With harmonic transition-state theory on RPBE//rev-vdW-DF2, we obtain for CH2CH2NCH2(a) → CH2CHNCH2(a) + H(a) on the Al-terminated (10-11) face of Ni2Al3 a log₁₀ of the forward rate constant kf (s⁻¹) at 200 °C of 10.1, a log₁₀ of the forward rate constant kf (s⁻¹) at 300 °C of 10.6, a log₁₀ of the forward rate constant kf (s⁻¹) at 400 °C of 10.9 and a log10 kb (s⁻¹ per site, unit coverages) at 300 °C of 5.9.
Calculations on Pca2₁ HfO2 with 6.25% La on cation sites and compensating vacancies on 1.56% of O sites, dopants filling adjacent cation planes perpendicular to the b axis in turn (stress-free, Hf30La2O63 cell, single domain, axis 1 the long one and 3 along the polarization as counted from fluorite) with DFT-r2SCAN (remark: not checked against measurements) yield a d33 of -2.2 pm/V, a d31 of -5.5 pm/V, a d32 of -1.5 pm/V, a d15 of -6.2 pm/V, a d24 of 5.8 pm/V and a thin-film piezoelectric coefficient d33,f along c, substrate-clamped of -4.11 pm/V.
Calculations on one impact of a neutral 25 eV Ar atom on partially Br-substituted H–Si(111), one H per top Si atom before 5.2 H→Br exchanges per nm² (incident along the normal, on a line that passes 0.73 Å from Br 2.2 Å above the top and 0.72 Å from Si at the top, slab at 0 K, depths below the host's highest atom, negative above it) with r2SCAN molecular dynamics (remark: one trajectory, not a mean) yield a slab KE at t = 39.4 fs of 12.74 eV, a slab KE at t = 49.8 fs of 13.07 eV, a slab KE at t = 62.9 fs of 13.22 eV, a slab KE at t = 76.1 fs of 11.11 eV, a slab KE at t = 87.1 fs of 9.11 eV and a slab KE at t = 98.1 fs of 7.53 eV.
With RPBE, we obtain for a single Au adatom on W(110) under 1.5% of biaxial tension (remark: the same calculation in r2SCAN+rVV10 missed its lab check on metal adatoms) an adatom binding energy relative to the free atom (negative = bound) of -3.249 eV.
Calculations on an ordered monolayer of the alcohol C8H18O (R-OH → RO* + ½ H2, R = octyl) on bare Al(111) (4.84 molecules per nm², 1 per cell) with rev-vdW-DF2 (remark: not checked against measurements) yield a φ (uncoated substrate) of 4.30 eV.
With RPBE, we obtain for a regular Si-O bond near the interface of HfO2/SiO2 on Si(110) (1.0 Å into the amorphous SiO2 from interface 1, the upper (110) face of Si against SiO2, total charge 0, reaction: among the atoms of Si-O + H2, a step that breaks H-H and forms O-H and Si-H) (remark: one path at one site in one model; may include a change elsewhere in the stack; the reactants have a lower arrangement; not checked against measurements) an initial-state energy relative to the isolated neutral site and gas-phase H2 of 1.26 eV.
Calculations on an ordered alloy with Se on 1 of 16 Cu sites in Cu (Fm-3m) (neutral Cu15Se cell of symmetry Im-3m, in tension along [110], other stresses relaxed) with DFT-r2SCAN yield a stored elastic energy at 8.8% elongation of 19.2 meV atom⁻¹, a stored elastic energy at 9.4% elongation of 21.1 meV atom⁻¹ and a stored elastic energy at 10% elongation of 22.9 meV atom⁻¹.
With DFT-HSE06, we obtain for W replacing In adjacent to a Zn-on-Ga antisite in GaInO4Zn (P2/m) (with its cations ordered, on the In site with 6 O neighbours at a mean 2.19 Å, net spin 0 μB at charge +2 and 1 μB at charge +1) a (+1/+2) level relative to the valence band maximum of 2.38 eV and a (+1/+2) level's depth below the conduction band minimum of 0.64 eV.
Calculations on an O atom (bonded to 2 In and 1 Zn; 3.30 Å from the defect) at interstitial H (charge -1; as H on metal; nearest metals In at 1.9 Å, In at 2.0 Å, In at 2.8 Å, Zn at 3.0 Å and In at 3.2 Å) in amorphous In-Zn-O with In:Zn = 5:1 with LAK on r2SCAN geometries (remark: such values missed their lab check; a learned potential made the glass; usually not the lowest form at this charge; includes a lasting rearrangement of the glass) yield an oxygen-17 quadrupolar coupling C_Q of 5.88 MHz.
With rev-vdW-DF2, we obtain for Si2H6 adsorbed on the (010) surface of NiSi with mixed Ni/Si termination (lattice parameters b < a < c) (remark: this method missed its lab check on binding energies; an adsorbate has partly split) a G_ads (harmonic), 10 Pa, 200 °C of -0.23 eV, a G_ads (harmonic), 10 Pa, 300 °C of 0.04 eV and a G_ads (harmonic), 10 Pa, 400 °C of 0.31 eV.
Calculations on Sb diffusion by exchange with a vacancy in RuTi (Pm-3m) (on Ti's site, paired with a vacancy of Ti) with RPBE on r2SCAN geometries (remark: the same calculation in r2SCAN missed its lab check) yield a diffusion activation energy at constant vacancy concentration of 2.28 eV.
With HSE06 ΔSCF on r2SCAN geometries, we obtain for Cu replacing Si in 4H-CSi (P63mc) (4H polytype, charge -3, on the Si site with 4 C at 1.89 to 1.90 Å, atom: C with 3 Si at 1.80 Å and 1 Cu at 2.04 Å, 2.0 Å from the defect) (remark: such values missed their lab check) a C 1s core-level shift relative to the same site in the perfect crystal of -2.49 eV and a C 1s XPS chemical shift vs. the mean of all carbon sites in the defect-free crystal of -2.46 eV.
Calculations on a single Si adatom on Mg(0001) with r2SCAN+rVV10 (remark: not checked against measurements) yield an adatom binding energy relative to the free atom (negative = bound) of -3.315 eV.
Calculations on Pt replacing Al in wurtzite AlN (net spin 3 μB at charge 0 and 2 μB at charge -1) with r2SCAN + one-dimensional multiphonon theory with HSE06 coupling (remark: other routes probably dominate; such values missed their lab check badly, and real capture can be far faster) yield a hole capture cross section by direct multiphonon emission at 300 K for the defect in charge state -1 of 9.1e-23 cm².
Calculations on Li replacing Ta in N3Ta4 (I4/mmm) (vacancy-ordered rock-salt structure, the lowest of the inequivalent sites) with RPBE on r2SCAN geometries (remark: not checked against measurements) yield a solution energy of Li relative to bulk Li and bulk Ta of -0.75 eV.
Calculations on an O atom (bonded to C, and to 3 Ta of the surface) of intact adsorbed acetylacetone (enol) on bare Ta(110) (coverage 0.81 per nm²) with r2SCAN on r2SCAN+rVV10 geometries yield a Bader effective charge of oxygen in the ground state of -1.23 e, a final-state partial charge on O from Bader analysis, including the charge of the core hole of -0.78 e and a ΔN_Bader of the adsorbate (core-hole state minus ground state, overestimates charge transfer) of 0.61.